Simulation summary

Q: What does ωB97M-V//ωB97X-D3(BJ) give for gaseous CoEt(CO)4 (name: tetracarbonyl(ethyl)cobalt)?
A: The C 2p share of the extra electron's orbital in the rearranged anion is 43 %, the O 2p share of the extra electron's orbital in the rearranged anion is 22 %, the Co 3d share of the extra electron's orbital in the rearranged anion is 14 %, the C 2s share of the extra electron's orbital in the rearranged anion is 10 %, the share of the extra electron's orbital in the rearranged anion that lies outside the free atoms' occupied shells is 7 % and the root-mean-square radius of the extra electron's orbital in the rearranged anion is 2.2 Å.